Calculated properties

Calculations on C on Sb's site in MgTa2Ir3Sb3 (Cc) (site 4a at 0.25 0.25 0.26) with r2SCAN with HSE06 band edges yield an unpaired electron number in the q = 0 state of 1 and an unpaired electron number in the q = -1 state of 0.00. With r2SCAN with HSE06 band edges, we obtain for Va_V in monoclinic V2Te2O9 (P2_1/c, monoclinic) (site 4e at 0.29 0.54 0.26) an unpaired electron number in the q = +3 state of 0.00, an unpaired electron number in the q = +2 state of 1, an unpaired electron number in the q = +1 state of 0.00, an unpaired electron number in the q = 0 state of 1, an unpaired electron number in the q = -1 state of 0.00 and an unpaired electron number in the q = -3 state of 0.00. Calculations on Al_Zr in rhombohedral SrZr4(AsO4)6 (R-3, rhombohedral) (site 6c at 0 0 0.15) with r2SCAN with HSE06 band edges (remark: further charges may be stable) yield an unpaired electron number in the q = 0 state of 1 and an unpaired electron number in the q = -1 state of 0.00. Calculations on Va_S in tetragonal Al2CS (I-42d, tetragonal) with r2SCAN with HSE06 band edges (remark: further charges may be stable) yield an unpaired electron number in the q = +2 state of 0.00, an unpaired electron number in the q = +1 state of 1 and an unpaired electron number in the q = 0 state of 0.00.